Au on Hf's site in HfZrO4 (Pc) (net spin 1 μB at charge -2 and 0 μB at charge -3) was studied in DFT-r2SCAN (remark: it has rearranged away from the named sites; one vibration describes it poorly; such barriers missed their lab check, and real ones can be far lower), where its classical capture barrier from the configuration-coordinate curves (electron capture at charge -2) equals 0.19 eV and its Marcus capture barrier (electron capture at charge -2) equals 0.03 eV. Within DD-r²SCAN, a phosphorus-on-oxygen substitution (P_{O}) in beta-Ga₂O₃ (C2/m, #12) (on the O site with 4 Ga neighbours at a mean 2.01 Å, net spin 1 μB at charge +4 and 0 μB at charge +3) (remark: it has rearranged away from the named sites; one charge is never the lowest (negative U); the same atoms are lower as another defect; an unsure charge correction; one vibration describes it poorly; such barriers missed their lab check, and real ones can be far lower) is found to have a classical capture barrier from the configuration-coordinate curves (electron capture at charge +4) of 0.82 eV and a Marcus capture barrier (electron capture at charge +4) of 0.35 eV. Within DFT-HSE06, Si on Ga's site next to a vacancy of Ga in InGaZnO4 (P2/m) (with its cations ordered, net spin 1 μB at charge -1 and 0 μB at charge -2, in a metastable form at charge -1) (remark: one charge is never the lowest (negative U); such barriers missed their lab check, and real ones can be far lower) is found to have a classical capture barrier from the configuration-coordinate curves (electron capture at charge -1) of 0.05 eV, a Marcus capture barrier (electron capture at charge -1) of 0.13 eV and a Marcus capture barrier (hole capture at charge -2) of 0.04 eV. Within HISS, a titanium-on-gallium substitution (Ti_{Ga}) in zinc blende GaP (F4̄3m, #216) (net spin 0 μB at charge +1 and 1 μB at charge 0) (remark: such barriers missed their lab check, and real ones can be far lower) is found to have a classical capture barrier from the configuration-coordinate curves (hole capture at charge 0) of 0.06 eV and a Marcus capture barrier (hole capture at charge 0) of 0.06 eV.